FeRu2Si [Fm-3m, cubic]; r²SCAN+rVV10; magnetic moment per atom 1.0 μB/atom
eta-Ni3Ti; DFT-r2SCAN; magnetic moment per atom 0.0 μB/atom
Mn2Pd9Tl [P4/mmm]; DFT-r2SCAN (remark: the magnetic order is undecided); magnetic moment per atom 0.8 μB/atom
Ir2Bi5O12 [C2/m, monoclinic]; r²SCAN+rVV10; magnetic moment per atom 0.0 μB/atom
La32PN31 [Pm-3m, cubic]; r²SCANh; magnetic moment per atom 0.0 μB/atom
Be4Te3Se [I-42m, tetragonal]; r²SCAN+rVV10; magnetic moment per atom 0.0 μB/atom
AlSc3O6 [Ia-3, cubic]; DFT-r2SCAN; magnetic moment per atom 0.0 μB/atom
CuCd2AlTe4 [Pmn21]; HSE06+D3; magnetic moment per atom 0.0 μB/atom
BeZnGe2As4 [I-4]; r²SCAN+rVV10; magnetic moment per atom 0.0 μB/atom
Mn3Cu3Ga2 [R3m]; DFT-r2SCAN; magnetic moment per atom 0.5 μB/atom
SnSr35Ba18O54 [P1, triclinic]; DFT-r2SCAN; magnetic moment per atom 0.0 μB/atom
SnNa2O3 [C2/m, monoclinic]; DFT-HSE06; magnetic moment per atom 0.0 μB/atom
Ti3Nb2B6 [Cmmm]; DFT-PBEsol; magnetic moment per atom 0.0 μB/atom
TiSiO3 [C2/m, monoclinic]; r²SCAN+U+rVV10 (remark: the magnetic order is undecided); magnetic moment per atom 0.0 μB/atom
Ba8AgZn7C8O24F16 [P-6, hexagonal]; DFT-r2SCAN (remark: the magnetic order is undecided); magnetic moment per atom 0.0 μB/atom
V4Si4O13 [P-1]; r²SCAN+U; magnetic moment per atom 0.0 μB/atom
In4PdSr [Cmcm, orthorhombic]; r²SCAN+rVV10; magnetic moment per atom 0.0 μB/atom
BaLuCuS3 [Cmcm]; DFT-r2SCAN; magnetic moment per atom 0.0 μB/atom
rocksaline MoMgN2; DFT-r2SCAN; magnetic moment per atom 0.0 μB/atom
AuLaO2 [R-3m, rhombohedral]; DFT-r2SCAN; magnetic moment per atom 0.0 μB/atom
Al11Ag12SbSe12S12 [P1, triclinic]; r²SCANh; magnetic moment per atom 0.0 μB/atom
CaNi8Co3P8O32 [P1, triclinic]; r²SCAN+U (remark: the magnetic order is undecided); magnetic moment per atom 0.1 μB/atom
KMoO(PO4)Cl [P4/nmm]; r²SCAN+U; magnetic moment per atom 0.0 μB/atom
BaSrO2 [R-3m]; r²SCAN+rVV10; magnetic moment per atom 0.0 μB/atom